Simulation summary

Calculations on Ni3Co2V4Si3 [C2] with r2SCAN yield a Young's modulus of 340 GPa.